Simulation summary

When [Ge(C6H4O2)(OH)2(H2O)] in water (trigonal bipyramidal, singlet, ligand bound by 2 phenolic O; ligand, in any protonation state: catecholate) is calculated with B3LYP-D4/C-PCM with no outer waters, the shortest bond length from Ge to the ligand's phenolic O is 1.832 Å, the longest bond length from Ge to the ligand's phenolic O is 1.877 Å, the bond distance between germanium and the hydroxyl oxygen is 1.782 Å and the Ge–O(H2O) bond length is 2.077 Å.